Simulation summary

crystal; system; method; remark; ²⁹Si A-tensor principal component of least magnitude [MHz]; ²⁹Si principal hyperfine coupling constant (intermediate in magnitude) [MHz]; ²⁹Si A-tensor eigenvalue of greatest magnitude [MHz]
diamond cubic Si; complex of a substitutional B impurity and a substitutional Au impurity (B(Si)–Au(Si)), charge +1, spin 1/2, about C3v symmetry, nucleus: Si with 4 Si at 2.35 to 2.38 Å, 7.92 Å from the atom with the most spin, mean of 3 alike; HSE06; "sensitive to the k-mesh; rough, as it's sensitive to the k-mesh; the isotropic part lacks core polarization"; -2.00; -2.25; -5.84